Calculated properties

Task: estimate the G₀W₀@r2SCAN result for NaAlSi6O(CN2)4N6 [P21].
Answer: calculated excess of the least direct gap over the band gap by G0W0, before the exciton 0.00 eV

Q: What does r²SCAN give for Hf$_{2}$Mo$_{2}$C$_{3}$ (101) [C2/m]?
A: The surface energy is 2.2 J/m2.